Calculated properties

compound; symmetry; method; volume [Å³/atom]
U2PN2; P-3m1; DFT-PBEsol; 15.5
AgCdInS3; Cm; DFT (r2SCAN); 24.9
BeZnSiGeAs4; I-4; GAM; 21.9
AlIn4GaSe6; Cm; HSE06+D3; 28.4